Computed values

With vdW-DF2, we obtain for orthorhombic Mg3Hf2TiIr3Ga3 (space group Imm2) ((001) in-plane biaxial strain of +2.4%) an energy relative to the unstrained cell of 1.701 meV/atom and a mean in-plane stress, positive in tension of 0.814 GPa.

With PBEsol, we obtain for tetragonal ScTaO4 (space group I-4m2) (under uniaxial strain of -0.75% in the [001] direction) an energy relative to the unstrained cell of 0.369 meV/atom and a uniaxial stress, positive in tension of -0.961 GPa.

Calculations on rhombohedral Ga2Al2BP5 (space group R3m) ((10-10) in-plane biaxial strain of +1%) with PET-OMat-S+D3(BJ) (machine-learned potential) yield an energy relative to the unstrained cell of 2.228 meV/atom and a mean in-plane stress, positive in tension of 1.939 GPa.

Calculations on 1T-PtS2 (under +2.25% shear between [1-100] and [0001]) with r²SCAN+D3(BJ) yield an energy relative to the unstrained cell of 0.754 meV/atom and a shear stress of 0.561 GPa.

With GFN1-xTB (tight binding), we obtain for wurtzite AlP ((0001) in-plane biaxial strain of -1%) an energy relative to the unstrained cell of 2.124 meV/atom and a mean in-plane stress, positive in tension of -1.621 GPa.

With MACE-MPA-0 (machine-learned potential), we obtain for hexagonal YbHgSn (space group P6_3mc) ((0001) in-plane biaxial strain of +2%) an energy relative to the unstrained cell of 8.054 meV/atom and a mean in-plane stress, positive in tension of 2.363 GPa.

With PET-MAD-S 1.6 (machine-learned potential), we obtain for orthorhombic ZnCdAt4 (space group P222_1) (under +1.8% shear between [010] and [001]) (remark: doubtful: it relaxed to a cell whose proportions differ from the given one's by over 8%) an energy relative to the unstrained cell of 0.233 meV/atom and a shear stress of 0.116 GPa.

Calculations on monoclinic Li3BrICl (space group Cc) (under biaxial strain of +1.5% in the (100) plane, other dimensions fixed) with PET-OMAD-S (machine-learned potential) yield an energy relative to the unstrained cell of 1.588 meV/atom and a mean in-plane stress, positive in tension of 0.652 GPa.

With PET-OMat-S (machine-learned potential), we obtain for tetragonal Li2AgAsS4 (space group I-42m) ((100) in-plane biaxial strain of +4.5%) an energy relative to the unstrained cell of 10.34 meV/atom and a mean in-plane stress, positive in tension of 1.710 GPa.

Calculations on rhombohedral In3GaAlN5 (space group R3m) ((10-10) in-plane biaxial strain of -1.5%) with PET-OMat-S (machine-learned potential) yield an energy relative to the unstrained cell of 5.569 meV/atom and a mean in-plane stress, positive in tension of -4.234 GPa.

Calculations on monoclinic CaMo2O5 (space group P2_1/m) ((100) in-plane biaxial strain of +1.5%) with PET-MAD-S 1.6 (machine-learned potential) yield an energy relative to the unstrained cell of 4.009 meV/atom and a mean in-plane stress, positive in tension of 3.236 GPa.

Calculations on B4PAsSb2 (space group Amm2) (+0.75% biaxial strain in the (010) plane) with vdW-DF3-opt2 yield an energy relative to the unstrained cell of 1.578 meV/atom and a mean in-plane stress, positive in tension of 2.224 GPa.

With r²SCAN+D3(BJ), we obtain for rhombohedral MoSTe (space group R3m) ((0001) in-plane biaxial strain of +1%) an energy relative to the unstrained cell of 2.539 meV/atom and a mean in-plane stress, positive in tension of 2.033 GPa.

With PET-MAD-S 1.6 (machine-learned potential), we obtain for monoclinic ScIn2GaN4 (space group C2/m) ((010) in-plane biaxial strain of +3%) an energy relative to the unstrained cell of 24.34 meV/atom and a mean in-plane stress, positive in tension of 10.76 GPa.

Calculations on RuAsTe (space group P21/c) (+1.8% shear strain between [100] and [010]) with MACE-MPA-0 (machine-learned potential) yield an energy relative to the unstrained cell of 2.203 meV/atom and a shear stress of 1.927 GPa.

Calculations on wurtzite CdSe (space group P63mc) (+2.25% shear strain between [1-100] and [0001]) with PET-MAD-S 1.6 (machine-learned potential) yield an energy relative to the unstrained cell of 0.638 meV/atom and a shear stress of 0.286 GPa.